Calculated properties

anti-Ruddlesden–Popper Bi₂Ca₄O / DFT-LDA / CBM effective mass: 0.18 m0
trigonal PtS₂ [P-3m1, no. 164], 2D sheet, 3-layer slab / DFT-LDA / CBM effective mass: 0.36 m0
rhombohedral Se₂SnZn [R3m, no. 160], 2D sheet, 2-layer slab / r2SCAN+D3(BJ) / CBM effective mass: 0.44 m0
Cs8Mg4Sb3AsI4 [P1] / DFT-LDA / CBM effective mass: 0.20 m0
As2Se3 [C2/m], sheet, 2 layers / DFT-LDA / CBM effective mass: 0.12 m0
tetragonal As₃B₈PSb₄ [I-4m2, no. 119] / GGA-PBEsol / CBM effective mass: 0.31 m0
orthorhombic Au₂Br₃Cl₃Cs₂ [Fmm2, no. 42] / vdW-DF2 / CBM effective mass: 0.32 m0
monoclinic ordered Si₁.₅Ge₁.₅N₄ [C2, no. 5] / GGA-PBEsol / CBM effective mass: 0.37 m0
SnSiGe4N8 [Pm] / GGA-PBEsol / CBM effective mass: 0.26 m0
gray selenium (Se) / rev-vdW-DF2 / CBM effective mass: 0.09 m0
monoclinic GeO₈Si₂Sn [C2, no. 5] / DFT-LDA / CBM effective mass: 0.60 m0
monoclinic Ge₂Se₃Sn₂Te [Pm, no. 6], 2D sheet, number of layers: 1 / optB88-vdW (remark: doubtful) / CBM effective mass: 0.16 m0